An O atom (bonded to 1 Ga and 3 Zn at 1.92 to 2.07 Å) in amorphous Ga-Zn-O with Ga:Zn = 1:2 (defect-free, quenched sample 6) was studied in r2SCAN with semicore states (remark: such values missed their lab check; a learned potential made the glass), where its ¹⁷O quadrupolar coupling constant C_Q equals -2.16 MHz. Within r²SCAN, an O atom (bonded to 2 Ga and 1 Zn; 2.42 Å from the defect) at interstitial H (charge -1; as H on metal; nearest metals Zn at 1.6 Å, Ga at 2.1 Å, Ga at 2.4 Å, Zn at 3.0 Å and Zn at 3.1 Å) in amorphous Ga-Zn-O with Ga:Zn = 1:1 (remark: such values missed their lab check; a learned potential made the glass; usually not the lowest form at this charge) is found to have a ¹⁷O quadrupolar coupling constant C_Q of -4.48 MHz and an EFG asymmetry parameter η of 0.82.